Simulation summary

Nb3Se4 (P63/m), Li substituting for Nb, 1 in 12
functional: SOGGA
near-Fermi-level density of states (DOS, window half-width ≈ 0.4 eV): 0.409 states/eV per atom

Sc<sub>6</sub>ZnAl<sub>5</sub> (No. 65)
functional: DFT (PBEsol)
near-Fermi-level density of states (DOS, window half-width ≈ 0.4 eV): 0.508 states/eV per atom
G<sub>H</sub>: 45.52 GPa
E<sub>VRH</sub>: 115.3 GPa
Hill-averaged Poisson ratio: 0.267
speed of sound (longitudinal, polycrystalline): 6.402 km s⁻¹
polycrystalline transverse sound velocity: 3.610 km s⁻¹

Ta3Nb3W (Cm)
functional: BEEF-vdW
near-Fermi-level density of states (DOS, window half-width ≈ 0.4 eV): 1.221 states/eV per atom

ordered Hf<sub>0.5</sub>Zr<sub>0.5</sub>Cr<sub>2</sub> (No. 216), neutral Cr on the Hf site, 24-atom supercell
functional: MS2
near-Fermi-level density of states (DOS, window half-width ≈ 0.4 eV): 0.814 states/eV per atom
spin polarisation near the Fermi level: 9.30 %
net spin magnetisation per cell: 0.118 Bohr magnetons
highest spin moment of any atom: 2.723 Bohr magnetons

AuNiSb (No. 216), substitutional Ag on the Au site, 1 out of 8
functional: HSE06 hybrid DFT
near-Fermi-level density of states (DOS, window half-width ≈ 0.4 eV): 0.413 states/eV per atom

Ti2TaNbN4 (I4/mmm), C substituting for N (next to 1 Nb, 1 Ta and 4 Ti), 1 in 20
functional: HSE06 hybrid DFT
near-Fermi-level density of states (DOS, window half-width ≈ 0.4 eV): 0.315 states/eV per atom

La<sub>2</sub>PTe (No. 166), substitutional S on the Te site, 1 out of 7
functional: DFT (PBEsol)
near-Fermi-level density of states (DOS, window half-width ≈ 0.4 eV): 0.414 states/eV per atom

Ti<sub>2</sub>CuAl (No. 156), neutral Ti vacancy (site 2 of 4), 32-atom supercell
functional: r2SCAN meta-GGA
near-Fermi-level density of states (DOS, window half-width ≈ 0.4 eV): 0.922 states/eV per atom

TaW<sub>3</sub>S<sub>7</sub>Te (No. 156), neutral S self-interstitial, 36-atom supercell
functional: r2SCAN+SOC
remark: doubtful: the cells may differ in a second way, such as a distortion that only some of them made, so their differences needn't come from the stated change
near-Fermi-level density of states (DOS, window half-width ≈ 0.4 eV): 0.198 states/eV per atom

TiCo<sub>2</sub>Ga (No. 225), substitutional Ru on the Co site, 1 out of 16
functional: MS-B86bl
remark: doubtful
near-Fermi-level density of states (DOS, window half-width ≈ 0.4 eV): 0.348 states/eV per atom
spin polarisation near the Fermi level: 70.50 %
net spin magnetisation per cell: 7.008 Bohr magnetons
highest spin moment of any atom: 0.918 Bohr magnetons

RhCo<sub>2</sub>Ni<sub>3</sub>Al<sub>6</sub> (No. 99), substitutional Fe on the Rh site, 1 out of 4
functional: BEEF-vdW
near-Fermi-level density of states (DOS, window half-width ≈ 0.4 eV): 0.465 states/eV per atom
spin polarisation near the Fermi level: 5.70 %
highest spin moment of any atom: 0.234 Bohr magnetons

CaRh<sub>2</sub>GeP (No. 107)
functional: HSE06 hybrid DFT
near-Fermi-level density of states (DOS, window half-width ≈ 0.4 eV): 0.319 states/eV per atom

Au<sub>6</sub>Ag<sub>5</sub>Ge (No. 71), neutral Ag on the Au site (next to 6 Ag, 4 Au and 2 Ge), 36-atom supercell
functional: vdW-DF-C09
near-Fermi-level density of states (DOS, window half-width ≈ 0.4 eV): 0.301 states/eV per atom

MoW<sub>2</sub>O<sub>8</sub> (No. 38), substitutional N on the O site (site 2 of 6), dopant: N, 6.25%
functional: HSE06 hybrid DFT
near-Fermi-level density of states (DOS, window half-width ≈ 0.4 eV): 0.136 states/eV per atom

Ge<sub>3</sub>C<sub>2</sub> (No. 119), substitutional In on the Ge site (site 1 of 4), dopant: In, 8.33%
functional: HSE06 hybrid DFT
near-Fermi-level density of states (DOS, window half-width ≈ 0.4 eV): 0.070 states/eV per atom

Ba2Sr2Zn (I4/mmm), Ca substituting for Ba, 25% Ca
functional: MS-B86bl
near-Fermi-level density of states (DOS, window half-width ≈ 0.4 eV): 1.068 states/eV per atom

V<sub>2</sub>Pt<sub>9</sub>Ga (No. 123)
functional: DFT-LDA
near-Fermi-level density of states (DOS, window half-width ≈ 0.4 eV): 0.910 states/eV per atom
spin polarisation near the Fermi level: 41.86 %
highest spin moment of any atom: 0.942 Bohr magnetons

NiCuAl<sub>2</sub> (No. 225), substitutional Au on the Cu site, 1 out of 8
functional: SG4
near-Fermi-level density of states (DOS, window half-width ≈ 0.4 eV): 0.238 states/eV per atom

Ba<sub>2</sub>Al<sub>4</sub>Si<sub>3</sub>Ge (No. 21), substitutional Sn on the Si site (5-fold site), 1 out of 9
functional: HSE06 hybrid DFT
near-Fermi-level density of states (DOS, window half-width ≈ 0.4 eV): 0.265 states/eV per atom

ScMn<sub>6</sub>GaGe<sub>5</sub> (No. 187), neutral Mn on the Ge site (site 3 of 4), 39-atom supercell
functional: DFT (PBEsol)
near-Fermi-level density of states (DOS, window half-width ≈ 0.4 eV): 0.819 states/eV per atom
spin polarisation near the Fermi level: 30.14 %
net spin magnetisation per cell: 30.57 Bohr magnetons
highest spin moment of any atom: 2.493 Bohr magnetons

Zr<sub>4</sub>Zn<sub>3</sub>Al (No. 123)
functional: HISS
near-Fermi-level density of states (DOS, window half-width ≈ 0.4 eV): 0.508 states/eV per atom

Ta<sub>6</sub>Ru<sub>7</sub> (No. 166)
functional: SCAN+rVV10
near-Fermi-level density of states (DOS, window half-width ≈ 0.4 eV): 1.088 states/eV per atom

CrPt<sub>6</sub>In (No. 123)
functional: BEEF-vdW
near-Fermi-level density of states (DOS, window half-width ≈ 0.4 eV): 0.946 states/eV per atom
spin polarisation near the Fermi level: 41.24 %
highest spin moment of any atom: 2.708 Bohr magnetons

Pd10Sn2TeSe3 (Amm2)
functional: r2SCAN+D3(BJ)
near-Fermi-level density of states (DOS, window half-width ≈ 0.4 eV): 0.422 states/eV per atom
ΔE<sub>mix</sub> vs. I4/mmm Pd<sub>5</sub>SnTe<sub>2</sub> and I4/mmm Pd<sub>5</sub>SnSe<sub>2</sub>: -0.454 meV atom⁻¹

Co<sub>3</sub>AgCu (No. 6), substitutional Au on the Cu site (site 2 of 2), 1 out of 8
functional: r2SCAN meta-GGA
near-Fermi-level density of states (DOS, window half-width ≈ 0.4 eV): 0.701 states/eV per atom
spin polarisation near the Fermi level: -61.83 %
net spin magnetisation per cell: 44.74 Bohr magnetons
highest spin moment of any atom: 2.034 Bohr magnetons

V<sub>8</sub>Pd (No. 139)
functional: r2SCAN meta-GGA
near-Fermi-level density of states (DOS, window half-width ≈ 0.4 eV): 1.086 states/eV per atom

PdAu<sub>2</sub>Cu<sub>4</sub>Sn<sub>5</sub> (No. 156)
functional: HSE06 hybrid DFT
near-Fermi-level density of states (DOS, window half-width ≈ 0.4 eV): 0.341 states/eV per atom

ordered W<sub>0.75</sub>Mo<sub>0.25</sub>O<sub>2</sub> (No. 8), neutral W vacancy (site 3 of 3), 36-atom supercell
functional: HSEsol
near-Fermi-level density of states (DOS, window half-width ≈ 0.4 eV): 0.073 states/eV per atom

Sr<sub>3</sub>CaAu<sub>2</sub>Zn<sub>6</sub> (No. 6)
functional: DFT-LDA
near-Fermi-level density of states (DOS, window half-width ≈ 0.4 eV): 0.600 states/eV per atom

Sc<sub>6</sub>As<sub>3</sub>PS<sub>2</sub> (No. 2), substitutional Se on the S site, 1 out of 6
functional: HSE06 hybrid DFT
near-Fermi-level density of states (DOS, window half-width ≈ 0.4 eV): 0.248 states/eV per atom

Nb<sub>2</sub>WS<sub>4</sub>Se<sub>2</sub>, substitutional P on the Se site in a sheet, 1 out of 8
functional: r2SCAN meta-GGA
near-Fermi-level density of states (DOS, window half-width ≈ 0.4 eV): 0.496 states/eV per atom

Hf<sub>2</sub>Zr<sub>2</sub>CN (No. 65), substitutional Se on the N site, 1 out of 4
functional: HSE06 hybrid DFT
near-Fermi-level density of states (DOS, window half-width ≈ 0.4 eV): 0.374 states/eV per atom